- Au2HgSiS3Se [Cm]: r2SCAN+D3(BJ)-ATM (remark: doubtful: it relaxed to a cell whose proportions differ from the given one's by over 8%) electron effective mass 0.34 electron masses
- intermetallic Au2AgAl [P4/mmm]: HSE12s volume 16.8 Å³ per atom
- ZrSi2C3 [P3m1]: TASK (remark: doubtful) hole mass (harmonic mean over directions) 2.295 m_e
- vanadium boride V2B [I4/mcm]: RPA@r2SCAN formation energy -0.57 eV per atom